Computed values

* FeCo(110) on Ni3Si(110): r2SCAN+rVV10 work of separation (WoS) 4.47 J m⁻², shortest interfacial contact distance 2.29 angstrom, contact potential difference 0.582 eV
* MgBe2N2(0001) on InSb(111)B, coincidence cell 2: r2SCAN+rVV10 work of separation (WoS) 0.513 J m⁻², shortest interfacial contact distance 2.15 angstrom, dipole-induced potential shift at the interface -0.489 eV
* Cr(110) on Al2O3(01−12) (corundum structure): r2SCAN+rVV10 (remark: this method failed a lab check: a work of adhesion's change between two substrates) interfacial cleavage energy 1.85 J m⁻², work of adhesion (capped at twice the metal surface energy) 1.85 J m⁻², wetting angle 114 °; vs measured: Cr on Al2O3: work of adhesion 2.02 J/m² (single crystal, (0001) face, liquid metal)
* PbTi3O7(100) covered by SrTiO3(110): r2SCAN+rVV10 with HSE06 band edges barrier height for holes going from SrTiO3 to PbTi3O7 -0.902 eV, barrier height for electrons going from PbTi3O7 to SrTiO3 -0.853 eV